compound	space group	system	theory	density of states within about 0.4 eV of the Fermi level [states/eV per atom]
Au2Ag	I41/amd	neutral Au vacancy (next to 4 Ag and 8 Au), 24-atom cell	SOGGA	0.318